First-principles data

r²SCAN ΔSCF on r²SCAN+rVV10 geometries predicts that an Al atom (in C4H13AlNO; bonded to H, O and N, and to 3 O of the surface) of the adsorbed product of the step O-AlH2(NEtMe2)* + H2O → O-AlH(OH)(NEtMe2)* + H2 (earlier: AlH3(NEtMe2) binds at O-H and loses H as H2) on hydroxylated α-Al₂O₃(0001) surface with 15.3 bridging OH groups per nm² (surface coverage 0.73 nm⁻²) (remark: not checked against measurements; the product may have lower forms) has a core-level Al 2p3/2 binding-energy shift (relative to Al bonded to 3 H and N in gaseous AlH3(NEtMe2)) of -1.04 eV, an initial-state part of the Al 2p3/2 shift (relative to Al bonded to 3 H and N in gaseous AlH3(NEtMe2)) of -0.15 eV and a final-state (screening) part of the Al 2p3/2 shift (relative to Al bonded to 3 H and N in gaseous AlH3(NEtMe2)) of -0.89 eV.